We ran r²SCAN on r²SCAN+rVV10 geometries on a C atom (bonded to 3 H and N; one of 2 alike) of intact adsorbed 1,3-dimethylimidazol-2-ylidene on bare Co(0001) (coverage 1.19 per nm²) and found that its net Bader charge of the carbon atom in the ground state is 0.35 e.
When niobium diffusion via vacancies in RuSi (Pm-3m, No. 221) (substitutional on the Ru site, paired with V_Ru) is calculated with optB86b-vdW on r²SCAN geometries (remark: not checked against measurements; an upper bound; activation energies built on it missed their lab check), the barrier to long-range 3D migration is 3.17 eV and the maximum saddle-point energy of the dopant-moving jumps, with the lowest dopant–vacancy pair as zero is 2.24 eV.
When the intermediate in the aqueous cleavage of the Si-O bond of Si(OH)3-OGe(OH)3 (a cluster model of SiGe's oxide) by two HF (3 further explicit waters, etchant at 1 mol/L, its parts already together, associative path; at this point: adduct) is calculated with B3LYP-D4/C-PCM, the Si–O_LG distance (LG: leaving group) is 1.809 angstrom, the internuclear separation R(Si–F) of the new bond is 1.721 angstrom and the bond angle between the newly attached and departing groups is 178 deg.
When the aqueous-phase reaction Si(CH2NH2)(OH)2-OSiH3 + HF + H3O⁺ breaking the Si-O bond (cluster model of a low-k film or silane monolayer) (3 extra explicit H2O, [preassociated etchant] = 1 M, associative mechanism) is calculated with PBE0-D3(BJ)/SMD//B3LYP-D4 (remark: this method missed its lab check), the Gibbs free energy of association of the separated reactants into the reactant complex at 25 °C is -51.1 kJ mol⁻¹, the ΔG of TS1 for Si-F bond formation at 25 °C with respect to the separate reactants is -23.6 kJ mol⁻¹, the G(first intermediate, adduct) − G(separated reactants) at 25 °C is -40.0 kJ mol⁻¹, the Gibbs free energy change from the separated reactants to the second intermediate, an adduct, at 25 °C is -33.3 kJ mol⁻¹, the G(TS3, Si-O breaking) − ΣG(isolated reactants) at 25 °C is -31.7 kJ mol⁻¹ and the Gibbs energy ΔG of the post-reactive complex relative to the reactants at infinite separation (25 °C) is -60.8 kJ mol⁻¹.
We ran r²SCAN+rVV10 on a surface Ge atom (bonded to 3 Ge, and to Ga of the adsorbate; 0.2 Å below the adsorbate-free surface's top heavy atom; one of 2 alike) beside reacted GaEt3 (split into C4H10Ga (on Ge) and C2H5 (on Ge)) on p(2×2) asymmetric-dimer reconstruction of clean Ge(100) (adsorbed at a surface density of 0.78 × 10¹⁴ per cm²) (remark: other products may be lower) and found that its smallest bond length d(Ge–Ge) is 2.47 angstrom, its max. Ge-Ge bond distance is 2.53 angstrom and its length of the Ge-Ga bond to the adsorbed species is 2.61 angstrom.
When the reaction Ir(MeCp)(chd)* → Ir(cyclo[C(CH2)CHCHCHCH])(chd)* + H* on Ir(211) precovered with 5.5 H per nm² (1.82 nm² cell, chd: 1,3-cyclohexadiene) is calculated with RPBE//rev-vdW-DF2 (remark: an adsorbate's ring lies on the surface, and has nearly left its metal), the reaction barrier measured from the adsorbed reactant is 0.76 eV.
We ran harmonic transition-state theory on optB88-vdW//rev-vdW-DF2 on the reaction Pt(MeCp)(CH3)3* → Pt(MeCp)(CH3)2* + CH3* on Pt(111) (remark: the same calculation in rev-vdW-DF2 missed its lab check on barriers; an adsorbate's ring lies on the surface, and has nearly left its metal; only an estimate, as no saddle converged) and found that its log₁₀(k_−1/s⁻¹), reverse step, per site with θ = 1 for each reacting adsorbate, T = 300 °C is -9.9.
We ran PBEsol on HSE06 geometries on the Os_Ge defect in rutile GeO2 (P4_2/mnm, No. 136) (charge 0, spin 1, about D2h symmetry, nucleus: Ge with 6 O at 1.86 to 1.91 Å, 3.46 Å from the atom with the most spin, mean of 4 alike) (remark: the isotropic part lacks core polarization) and found that its ⁷³Ge Fermi contact hyperfine interaction is -5.01 MHz and its ⁷³Ge axial hyperfine parameter b (defined by A∥ = a + 2b) is -0.21 MHz.
When the dissociation of adsorbed SiH3N(CH3)2 into adsorbed SiH2N(CH3)2 and H on the Cl-covered, Si-terminated TaSi2(10-12) surface (7.9 Cl nm⁻²) (A = 1.53 nm²) is calculated with rev-vdW-DF2 (remark: this method missed its lab check on clean surfaces' barriers; the layer has a lower arrangement that the search missed; the surface itself rearranges; the layer rearranges into a higher form than its reference, and a lower one may exist; may include a further rebuilding of the surface; any barrier to entering the layer is left out), the Ea,app (from the gas-phase reactant) is -0.55 eV.
When a free-standing 2.95 nm thick (001) film of NbAs (I41md) (20 atomic layers, unlike faces with the top one Nb-terminated, with 8.3 O atoms/nm² adsorbed in an ordered layer on the top face, 300 K, current along the more conductive in-plane <100> axis) is calculated with PBEsol + non-self-consistent spin-orbit coupling on rescaled r²SCAN geometries (remark: not checked against measurements), the ballistic Landauer conductance per width is 6.69 G₀/nm, the ballistic electrical conductance divided by cross-section area is 0.177 ×10¹⁵ S/m², the per-area ballistic conductance ratio (G/A)/(G/A)_bulk is 3.82 and the conductivity relative to bulk at the same constant relaxation time is 3.44.
When the gas-phase oxidative addition Pt(acac)2 + CH3OH → PtH(CH3O)(acac)2 (acac: acetylacetonate) is calculated with ωB97X-D3(BJ), the ΔS_rxn at 298 K and 1 bar is -159.1 J/(mol K) and the change in zero-point energy on reaction is 0.7 kJ mol⁻¹.
When an MFM capacitor at V = 0 (film: Pca21 HfO2 (001), both electrodes: W (110)) (8 cation planes thick, bcc W strained to fit the film, abrupt single-domain model, polarization counted from cubic fluorite, with 1/2 O removed for each outermost cation at its top interface, at the bottom electrode) is calculated with RPBE on r²SCAN+rVV10 geometries (remark: the same calculation in r2SCAN+rVV10 missed its lab check; includes any change in the interface's bonding), the ΔφBn on switching P from pointing toward the electrode to pointing away from it is -0.63 eV.
We ran r²SCAN+rVV10 on polar o-HfO2 with 6.25% of the cations replaced by Ce (biaxially strained (+3%) (001) film, single Hf30Ce2O64 SQS, coherent polarization reversal by exchange of the polar and nonpolar spacer layers) (remark: not checked against measurements) and found that its energy of the switched state relative to the initial state, with the dopant sites unchanged is 0.0 meV per formula unit and its Ps along c (ΔP/2) is 39.3 μC/cm2.
When the recoil ejection of F from the surface of amorphous Al2O3 with fluorine, reconstructed (F recoil perpendicular to and away from the surface, outermost site, 1 F–Al surface bond, cell area 1.11 nm², 0 K) is calculated with r²SCAN molecular dynamics (remark: not checked against measurements; a learned potential made the glass), the recoil energy at the ejection threshold is 8.35 eV and the Eth(recoil)/E_removal(frozen atoms) is 1.19.
We ran r²SCAN+rVV10 on Zn/La co-doped SrZrO3 perovskite (1 Zn replacing Zr and 2 La replacing Sr per 8 f.u.) (lowest-energy configuration found, zero stress, space group P1) (remark: not checked against measurements) and found that its fractional contribution of oxygen to the valence band edge is 0.74, its fractional contribution of zinc to the valence band edge is 0.22, its zirconium character of the conduction-band-edge states is 0.80, its lanthanum character of the conduction-band-edge states is 0.09 and its oxygen character of the conduction-band-edge states is 0.07.
We ran rev-vdW-DF2//r²SCAN+rVV10 on the reaction H2(g) + CH3* → H* + CH4(g) (exchange with a surface group; the molecule's H atom bonds to the surface group's C atom, and the rest of the molecule stays on the surface) at a surface In atom on otherwise clean A-face InP(111) in the 2×2 reconstruction (adjacent P-H group, surface supercell of 1.80 nm²) (remark: not checked against measurements) and found that its surface reaction barrier from the adsorbed reactant, E_act is 1.25 eV, its apparent activation energy (TS relative to the separated reactants) is 1.21 eV, its reverse activation barrier measured from the adsorbed final state is 1.71 eV and its maximum uphill energy along the full pathway through desorption, from any state to any later one is 1.25 eV.
We ran PBEsol on r²SCAN geometries on H on O's site (1.7 Å into the monoclinic HfO2(010) from the electrode's outer plane; nearest its centre are H at 0.0 Å, Pt at 1.6 Å and Hf at 2.3 Å) in a stack of m-HfO2(010) clad between Pt(111) electrode layers (remark: atoms' shifts narrowly missed their lab check; one small model of the interface) and found that its defect-induced initial-state Pt 4f core-level shift for one atom 1.6 Å from the defect center is 0.10 eV, its defect-induced initial-state Hf 4f core-level shift for one atom 2.3 Å from the defect center is 0.28 eV, its initial-state O 1s BE shift due to the defect for the atom with the lower of 2 distinct values 2.7 Å from its center is 0.16 eV, its initial-state O 1s core-electron binding energy shift (ΔCEBE) induced by the defect on one atom lying 2.7 Å from its centre, the higher in value of 2 classes at that radius is 0.36 eV, its defect-induced initial-state Pt 4f core-level shift for one atom 2.9 Å from the defect center is 0.10 eV and its defect-induced initial-state Pt 4f core-level shift for one atom 3.0 Å from the defect center is 0.03 eV.
We ran rev-vdW-DF2 on an ordered monolayer of the carboxylic acid C7H6O2 (R-COOH → RCOO* + ½ H2, R = phenyl) on clean Nb(110) (molecules packed at 4.34 per nm², 2 to a cell) (remark: not checked against measurements) and found that its WF of the uncoated surface is 4.70 eV.
When an O atom (neighbours Ga at 1.86 Å (which has 4 O), In at 2.11 Å (5 O), In at 2.14 Å (4 O)) in reduced-density amorphous InGaZnO4 (ρ = 4.75 g cm⁻³) (pristine structure from quench run 7, 1 eV line broadening, absolute energy scale set by the measured peak of ZnO) is calculated with r²SCAN with half a core hole (remark: not checked against measurements; a learned potential made the glass), the O K-edge XANES peak height (absolute cross section, peak 1 of 2) is 0.86 Mb and the σ_peak (O K-edge, 2nd of 2 peaks) is 1.16 Mb.
We ran ωB97M-V//ωB97X-D3(BJ) on CrO2Cl2 + N2H4 → CrO2(NH2NH)Cl + HCl (gas-phase protonolysis) (remark: this method missed its lab check on activation energies) and found that its activation enthalpy at 298 K relative to the separated reactants on the singlet surface is 16.6 kJ mol⁻¹.
We ran r²SCAN molecular dynamics on one impact of a neutral 5 eV H atom on clean Ru(0001) (impacting along the normal, in-plane distances 0.77 Å from the uppermost Ru and 1.30 Å from an Ru 2.0 Å below the top, at 0 K) (remark: not checked against measurements; one trajectory, not a mean; leaves out the loss to the electrons, which may be larger) and found that its final number of broken substrate bonds is 0.00.
When Rh on Sn's site in rutile SnO2 (P42/mnm) (charge 0, spin 1/2, about D2h symmetry, nucleus: O with 1 Rh at 2.01 Å and 2 Sn at 2.06 to 2.07 Å, 2.01 Å from the atom with the most spin, mean of 4 alike) is calculated with r²SCAN on HSE06 geometries (remark: in a test radical the isotropic part was over 25% off the all-electron value), the ¹⁷O hyperfine coupling (Axx + Ayy + Azz)/3 is -3.78 MHz and the A_dip(¹⁷O) (A∥ = A_iso + 2A_dip) is -5.99 MHz.
We ran r²SCAN on interstitial platinum diffusion in Ta2C (P-3m1, No. 164) (remark: not checked against measurements; a lower path may be missing) and found that its migration energy in the (001) plane is 3.75 eV, its Em (3D), upper bound is 3.86 eV and its solution energy at the highest saddle point, relative to bulk Pt is 9.10 eV.
We ran r²SCAN on Sb migration by the vacancy mechanism in IrO2 (P42/mnm) (on Ir's site, paired with a vacancy of Ir) (remark: not checked against measurements; a structure wasn't relaxed in its final electronic state; activation energies built on it missed their lab check) and found that its barrier to long-range 3D migration is 5.06 eV and its maximum saddle-point energy of the dopant-moving jumps, with the lowest dopant–vacancy pair as zero is 3.88 eV.